AgCrZrS4 in Cm | r2SCAN+SOC | magnetocrystalline anisotropy constant 0.0041 MJ/m³ | E_MCA 0.0037 meV per magnetic atom
Y5Mg4Pt2 in Pbam | r2SCAN | EFG Vzz (Pt) 27.4 ×10²¹ V/m² | electric field gradient asymmetry η at the platinum nucleus 0.61
Zr2TiBi in P4/mmm | r2SCAN+SOC | orbital magnetic moment of titanium with spins along c -0.046 μB
RbNpS3 in Pm-3m | r2SCAN+rVV10 | ħω_p 0.84 eV | RMS Fermi velocity 1.66 ×10⁵ m/s | figure of merit ρ0λ 145 ×10⁻¹⁶ Ω m² | spin polarization of the current 100 %